Simulation summary

VWO4 (space group P-1) / HSE06, on the structure from r²SCAN+U, of the electrons alone, at long wavelengths / refractive index n (HSE06): 2.554 / birefringence Δn calculated with HSE06: 0.222
SnSb2Te (space group R3m) / r²SCAN+rVV10 / shear modulus: 23 GPa / Young's modulus of elasticity: 56 GPa
rock-salt nickel oxide, start: HSE06 / spin-polarised G0W0@HSE06 / energy of the lowest unoccupied d state relative to the CBM (G0W0 on HSE06): 0.52 eV
Rh2O3(II)-type ferric oxide / r²SCAN+U / MFP above which phonons contribute half of κL at 300 K from the Boltzmann transport equation with r²SCAN+U: 39.2 nm / Γ_4ph/Γ_total of heat-carrying phonons at 300 K (r2SCAN+U, BTE): 4.2 %
SnInTa4B4 (space group P-6m2) / Meep, on r²SCAN / contrast of the reticle's dense line/space pattern: 94.3 % / mask-induced best-focus difference between two pitches: 7.0 nm
CoMgB4 (space group Cmmm), spin-orbit: if heavy / r²SCAN / ω_log: 54.0 meV / product λ⟨ω²⟩ of EPC constant and mean square phonon frequency in r2SCAN, with any SOC correction: 846 meV²
AlCdCsAs2 (010) (space group Pnma) / r²SCAN+rVV10 / specific surface energy: 0.53 J m-2
BiPbPd2YCaLi2 (space group P-4m2) / r²SCAN+rVV10 / formation energy: -0.71 eV/atom
PdBa4As2 (space group Cc) / r²SCAN+rVV10 / shear modulus: 18 GPa / Young's modulus of elasticity: 45 GPa
Cs12Cu5V6O24 (space group C2/m) / r²SCAN+U / volume: 23.2 Å³/atom
Ti4ScN5 (space group Immm) / r²SCAN / formation energy: -1.99 eV/atom
LaSbSiO6 (space group P6322) / r²SCAN, at 300 K with vibrations / phonon-corrected volume V at 300 K from the r2SCAN meta-GGA: 12.71 Å³/atom